DFT results

cubic Ti3Ir (Fm-3m) / PBEsol (remark: without LO-TO splitting) / top optical phonon: 233 cm⁻¹